DFT results

Formula & System & Theory & Remark & Result \\
\hline
a-GeSe & reaction Ge-Se + CH3OH → Ge-OCH3 + H-Se of one molecule with one Ge-Se bond, at one 2.4 Å bond picked as typical, with the attacked Ge bonded to 2 Se and 2 Ge, and the leaving Se to 2 Ge at an angle of 96° to the bond, at the transition state & r2SCAN+rVV10 & a learned potential made the glass & imaginary wavenumber with the rest of the glass held still 811 cm-1; distance from the attacked Ge to the leaving Se 2.55 Å; distance from the attacked Ge to the molecule's O 1.95 Å; distance from the molecule's O to the transferred H 1.49 Å; distance from the leaving Se to the transferred H 1.62 Å \\
amorphous Zn2SiO4 & reaction Si-O + H2 → Si-H + H-O of one molecule with one Si-O bond, at one 1.6 Å bond picked as typical, with the attacked Si bonded to 4 O, and the leaving O to 1 Si and 2 Zn at angles of 96° and 149° to the bond, at the transition state & r2SCAN+rVV10 & a learned potential made the glass; other bonds change too; reducing the cations instead may be far more favourable; the attacked bond doesn't fully break & imaginary wavenumber with the rest of the glass held still 1181 cm-1; distance from the attacked Si to the leaving O 1.68 Å; distance from the attacked Si to the molecule's attacking H 1.83 Å; distance from the molecule's attacking H to the transferred H 1.08 Å; distance from the leaving O to the transferred H 1.17 Å \\
amorphous GeSe2 & reaction Ge-Se + HBr → Ge-Br + H-Se of one molecule with one Ge-Se bond, at one 2.36 Å bond picked as typical, with the attacked Ge bonded to 4 Se, and the leaving Se to 2 Ge at an angle of 102° to the bond, at the transition state & r2SCAN+rVV10 & a learned potential made the glass & imaginary wavenumber with the rest of the glass held still 168 cm-1; distance from the attacked Ge to the leaving Se 2.55 Å; distance from the attacked Ge to the molecule's Br 2.91 Å; distance from the molecule's Br to the transferred H 1.99 Å; distance from the leaving Se to the transferred H 1.57 Å \\
a-MgSiO$_{3}$ & reaction Mg-O + H2 → Mg-H + H-O of one molecule with one Mg-O bond, at a typical 2.21 Å Mg–O bond (attacked Mg with CN = 5 to O, leaving O bound to 2 Si + 1 Mg, angles 90° and 120° to the bond), at the saddle point & r2SCAN+rVV10 & a learned potential made the glass; other bonds change too; the highest of 2 saddles & imaginary wavenumber with the rest of the glass held still 362 cm-1; distance from the attacked Mg to the leaving O 3.16 Å; distance from the attacked Mg to the molecule's attacking H 1.69 Å; distance from the molecule's attacking H to the transferred H 2.19 Å; distance from the leaving O to the transferred H 1.00 Å \\